Computed values

Task: estimate the PBEsol on r²SCAN+rVV10 geometries result for a polar o-phase (Pca21) Hf0.5Zr0.5O2 (010) film with 6 layers of metal ions and vacuum on both sides ([001] polar axis, Hf and Zr on alternating atomic planes, H2O adsorbed on both surfaces at 3 per 27 Å² each) (remark: the same calculation in r2SCAN+rVV10 missed its lab check).
Answer: surface energy (mean of both faces, relative to the crystal and free H2O at 0 K) -0.58 J/m2

Task: estimate the LDA on r²SCAN+rVV10 geometries result for a free-standing β-Ga2O3 (-201) slab (C2/m phase) with 6 cation layers (each face with 1 O swapped for 2 Cl apiece per 45 Å² cell, 2 × 1 lateral supercell, indexing cell 12.2 × 3.0 × 5.8 Å) (remark: not checked against measurements).
Answer: surface energy (mean of both faces, relative to the crystal and free HCl and H2O at 0 K) 0.44 J/m2, energy relative to the bulk β (C2/m) phase and free HCl and H2O at 0 K 102.5 meV per cation, energy change from the bare film (per O replaced by 2 Cl, taking up HCl and giving off H2O, negative if favorable) -1.778 eV and magnitude of the difference between its faces' vacuum levels 0.00 eV